Simulation summary

Formula	Symmetry	Case	Theory	Remark	Result
Sn3MgO4	-	neutral point defect V_Mg in a sheet, 32-atom supercell, elemental reference states	PBEsol	-	formation energy E_f 4.79 eV
Tl2MnSnCl6	R-3	(11-20) surface, 11.1 Å film	HISS	not the ground state	computed energy gap 3.87 eV
Mo5W4	I4/mmm	-	r²SCAN+SOC	-	volume per atom 15.8 Å³ per atom
AuPdRhZr	Pmmm	neutral point defect V_Au, 32-site supercell	r2SCAN	doubtful: the average over energy may be far from the value at the Fermi level itself, and can even change the other way	density of states within about 0.4 eV of the Fermi energy 0.142 states/eV per atom
inverse Heusler Mn2CoAl	F-43m	-	HSE06	doubtful	computed energy gap 0.00 eV
ScPS4	-	neutral S vacancy (site 4 of 4) in a sheet, 36-atom cell, from the pure elements	r²SCAN+D3(BJ)-ATM	-	formation energy E_f 1.70 eV
Nb2Zr3N5	C2/m	-	r²SCAN+D3(BJ)-ATM+SOC	-	density of states within about 0.2 eV of the Fermi energy 0.305 states/eV per atom
NiBa2F6	P-3m1	(10-10) face, 9.9-Å-thick slab	HSE12s	-	ionisation energy 7.01 eV
CuSrGe	I41md	(110) face, 12.1-Å-thick slab	HSE06	-	vacuum work function 3.37 eV
Sn4S6SeTe	P3m1	point defect Al_Sn (site 4 of 4), sublattice concentration 1/16	optB88-vdW	-	density of states within about 0.4 eV of the Fermi energy 0.217 states/eV per atom
V3Ni5	Pbam	neutral V-on-Ni antisite (site 3 of 3), 32-atom cell	SG4	-	density of states within about 0.4 eV of the Fermi energy 1.112 states/eV per atom
AuPd3La2P4	P-4m2	-	r²SCAN+SOC	-	density of states within about 0.4 eV of the Fermi energy 0.326 states/eV per atom